First-principles data

Pd2PtTeS5 (space group Cm, #8); HSE06+D3(BJ); heat of formation: -0.41 eV atom⁻¹
VPt (space group P4/mmm, #123), +1% (001) biaxial strain; r2SCAN (remark: without LO-TO splitting); highest optical phonon frequency at Γ: 226 cm^-1
WAu2Ag (space group P4/mmm, #123); PET-MAD-S 1.6 (machine-learned potential); K0: 142 GPa
eta-AuSn4 (space group Ccce); MVS; density of states N(E) averaged over approximately EF ± 0.2 eV: 0.370 states/eV per atom
YAlH6 (space group R-3m); LDA; density of states N(E) averaged over approximately EF ± 0.2 eV: 0.065 states/eV per atom
AlSbSiSe (space group P3m1, #156); LDA; electron band mass: 0.16 m₀
SrNi2Al3 (space group P6/mmm); PBEsol; K0: 94 GPa
Ti2Pt3 (space group C2/m, #12); EAM (force field); V/N: 15.8 Å3/atom
InBiTe2 (space group R-3m, #166); rev-vdW-DF2; frequency of the lowest Γ-point optical mode (negative values denote imaginary frequencies): 52.57 cm^-1
Hf2V3Pt (space group R-3m, #166); HSE06; K0: 194 GPa
YCuSnSe2S (space group Cc, #9), -1.2% (100) biaxial strain; r2SCAN (remark: without LO-TO splitting); highest optical phonon frequency at Γ: 273 cm^-1
Nb4Co3Ir (space group I4/mmm, #139), -3% uniaxial strain parallel to [110]; LDA; density of states N(E) averaged over approximately EF ± 0.2 eV: 0.919 states/eV per atom; E_strain: 3.338 meV/atom; uniaxial stress (+ tensile, − compressive): -2.364 GPa
SrCaMgAsSb (space group Cmc2_1, #36); revTPSS; computed smallest valence-to-conduction band gap at the same k-point: 1.198 eV
MgZrN2 (space group R-3m), -2% biaxial strain in the (0001) plane; PBEsol; frequency of the lowest Γ-point optical mode (negative values denote imaginary frequencies): 176.0 cm^-1; orientation-averaged phonon thermal conductivity at room temperature: 23.35 W/m·K; in-plane (⊥ c) lattice thermal conductivity at room temperature: 27.39 W/m·K; κL,c(300 K): 15.28 W/m·K; mean κ_lat of the monoisotopic crystal at room temperature: 24.63 W/m·K
BaYS2F (space group P4/mmm, #123); r2SCAN; hole effective mass mh* harmonically averaged over directions: 0.593 m₀
CdTiTeO6 (space group P312, #149); DD-r2SCANH; computed smallest valence-to-conduction band gap at the same k-point: 5.070 eV
Sr4ZnIn (space group P4/mmm), +1.2% uniaxial strain along [001]; r2SCAN+SOC; V/N: 39.3 Å3/atom
ScInSSe (space group R3m); PET-OMat-S (machine-learned potential) (remark: without LO-TO splitting); highest optical phonon frequency at Γ: 279 cm^-1
Mg6TeS4Se (space group Cm, #8); PBEsol; isotropic aggregate VS: 2.413 km/s; Debye temperature derived from elastic moduli: 278.0 K
L12 trinickel silicide, +2% uniaxial strain parallel to [110]; GFN1-xTB (tight binding) (remark: without LO-TO splitting); highest optical phonon frequency at Γ: 160 cm^-1
SnSbAs2 (space group Cm); PBEsol; heat of formation: -0.03 eV atom⁻¹
In4Ni4BiSb3 (space group P-43m, #215); PET-OMat-S (machine-learned potential); isotropic aggregate VS: 1.899 km/s; Debye temperature derived from elastic moduli: 229.7 K
Y4AsP2Se (space group P2/m, #10); PBEsol; V/N: 22.7 Å3/atom
Mn2ReFeB4 (space group Pm, #6); AM05 (remark: doubtful: it includes the strain energy of another functional's geometry); heat of formation: -0.44 eV atom⁻¹